Computed values

Ti2Pt2S6TeSe (P1)
functional: rev-vdW-DF2
remark: doubtful: it includes the strain energy of another functional's geometry
enthalpy of mixing ΔH_mix from the Cm end members TiPtS3Se and TiPtS3Te: -0.094 meV per atom